First-principles data

[r2SCAN] CdSbO2Cl in No. 11: density = 5.52 g/cm³, energy above competing phases = -42 meV/atom, cohesive energy = 3.54 eV/atom
[r2SCAN] Pd3Tl2TeS in No. 160: volume = 21.7 Å³/atom
[r2SCAN+U] rutile-type vanadium(II) fluoride: largest atomic moment = 2.28 μB, magnetisation = 0.00 T, lead of parallel spins over the best other order = -4 meV per magnetic atom
[r2SCAN+rVV10] TlAuS2 in P21/c: shear modulus = 12 GPa, Young's modulus = 32 GPa
[r2SCAN+U+rVV10] TlBiFeO3Cl in No. 129: largest atomic moment = 3.65 μB, magnetisation = 0.00 T, lead of parallel spins over the best other order = -98 meV per magnetic atom
[PBE] FeRuSb in No. 216: net magnetic moment = 1.00 μB/atom
[r2SCAN] K3MnSe4 in I-43m: net magnetic moment = 0.00 μB/atom
[r2SCAN+U] columbite nickel niobate (remark: the magnetic order is undecided): net magnetic moment = 0.22 μB/atom
[PBE] Rh7Ga3 in No. 12: net magnetic moment = 0.00 μB/atom
[r2SCAN] K2CrMnP2 in No. 49: density = 3.02 g/cm³, energy above competing phases = 27 meV/atom, cohesive energy = 3.09 eV/atom, states at Fermi level = 0.37 per eV per atom
[r2SCAN] rhombohedral chromium(III) chloride, bands: r2scan: width W of the frontier d bands = 0.67 eV, strongest hopping in the frontier d bands = 0.137 eV, spread of the frontier d orbitals' levels = 0.02 eV
[PBE] CeCuOSe in No. 129: net magnetic moment = 0.25 μB/atom
[HSEsol] CsTlIn2Te4 in No. 97: computed band gap = 2.05 eV
[r2SCAN] La3BN4 in Pnma: net magnetic moment = 0.00 μB/atom
[PBE] CsLuCdTe3 in No. 63: net magnetic moment = 0.00 μB/atom
[r2SCAN] Mg2NbNi2As3 in Imm2: density = 6.07 g/cm³, energy above competing phases = 88 meV/atom, cohesive energy = 3.99 eV/atom, states at Fermi level = 0.24 per eV per atom